{"compound": "Ta", "space_group": "Im-3m", "system": "Sb diffusion by exchange with a vacancy, replacing tantalum, with a tantalum-site vacancy as its partner", "method": "r²SCAN", "QTAIM charge of Sb in the ground-state configuration [e]": -0.99, "magnetic moment of Sb in the lowest-energy state [μ_B]": 0, "defect-induced volume change upon relaxation, lowest-energy state [Å3]": -4.9, "nearest antimony-tantalum separation in the lowest-energy state [Å]": 2.92}
{"compound": "non-crystalline SiO2 carrying 4.1 OH per nm² of surface", "system": "Sb atom (in C2H5OSb; bonded to O, and to 2 O of the surface) of the adsorbed product of the step O-H* + O-Sb(OEt)2* → (O)2Sb(OEt)* + EtOH (earlier: Sb(OEt)3 binds at O-H and loses OEt as EtOH), adsorbate coverage of 0.69 per nm²", "method": "r2SCAN on r2SCAN+rVV10 geometries", "remark": "one small patch, and a learned potential made the glass; the surface is metastable, as it has a lower form; the product may have lower forms", "Bader effective charge of antimony in the ground state [e]": 1.99}
{"compound": "an extra Sb atom in amorphous SiBCN with 8% H", "system": "charge 0, mean over cells", "method": "r²SCAN", "remark": "the glass is a bond-switching model; charge or spin leaves the guest in some cells", "Q_Bader(Sb) at the saddle point of the migration path [e]": 0.54, "N↑ − N↓ at the saddle point of migration [μ_B]": 1, "minimum Sb–neighbour separation at the saddle point of the migration path [Å]": 2.16, "saddle-point strain energy of the amorphous network during migration [eV]": 1.14}